| crystal | symmetry | experiment | theory | result |
|---|---|---|---|---|
| I3 Nb1 O1 | C2 | - | r2SCAN+rVV10 | crystal density 5.19 g cm⁻³; energy relative to competing phases 1 meV atom⁻¹; E_coh 4.00 eV atom⁻¹ |
| As2 K1 Pd1 Tl1 | Cmcm | - | r2SCAN+rVV10 | crystal density 6.18 g cm⁻³; E_coh 3.13 eV atom⁻¹ |
| Sb2 Zn1 | C222₁ | - | r2SCAN+rVV10 | crystal density 5.29 g cm⁻³; energy relative to competing phases 52 meV atom⁻¹; E_coh 2.43 eV atom⁻¹ |
| Sc4N3S | C2/m | - | r²SCAN | crystal density 4.10 g cm⁻³; energy relative to competing phases 89 meV atom⁻¹; E_coh 6.26 eV atom⁻¹; total DOS at the Fermi energy 0.18 per eV per atom |
| O5 Te2 | P2₁ | density 5.69 g/cm³ | r²SCAN | crystal density 5.58 g cm⁻³; energy relative to competing phases -7 meV atom⁻¹; E_coh 3.68 eV atom⁻¹ |
| As1 H1 Ni1 Sc1 | P3m1 | - | PBE | crystal density 5.95 g cm⁻³; energy relative to competing phases -5 meV atom⁻¹; E_coh 4.30 eV atom⁻¹; total DOS at the Fermi energy 0.25 per eV per atom |
| C3 Li2 N6 Si1 | P6₃/mcm | - | r²SCAN | crystal density 2.31 g cm⁻³; E_coh 5.34 eV atom⁻¹ |
| Hf1 P2 Sr1 | R3̄m | - | r²SCAN | crystal density 5.99 g cm⁻³; energy relative to competing phases -57 meV atom⁻¹; E_coh 5.13 eV atom⁻¹; total DOS at the Fermi energy 0.09 per eV per atom |